DFT results

* MnCuNa2F6 (space group P4mm, no. 99): PBE+U formation enthalpy -2.59 eV/atom
* Gd2MgGe2 (space group P4/mbm, no. 127): LDA (VWN) N(E) within ~0.2 eV of EF 0.359 states/eV per atom, spin polarisation near the Fermi level -8.44 %, largest single-site spin moment (m_max) 6.961 Bohr magnetons